First-principles data

Pt4GeV (P-6m2), +1.2% biaxial strain in the (0001) plane by DFT-r2SCAN => magnetic moment per atom 0.32 μB per atom